First-principles data

cubic Al3Sc (space group Pm-3m), iridium replacing aluminum by r2SCAN meta-GGA (remark: not checked against measurements) → formation energy relative to that of Ir's most stable site (extreme Al-rich limit, where a native defect costs no energy) 0.00 eV, formation energy relative to that of Ir's most stable site (extreme Sc-rich limit, where a native defect costs no energy) 0.00 eV, formation energy relative to that of Ir's most stable site (chemical potentials midway between their two extremes) 0.00 eV